Computed values

SCAN predicts that In3GaTe10 (Cm) (remark: doubtful: it includes the strain energy of another functional's geometry) has an energy relative to the composition-weighted average of In2Te5 and Ga2Te5 in their Cc forms of 1.938 meV per atom.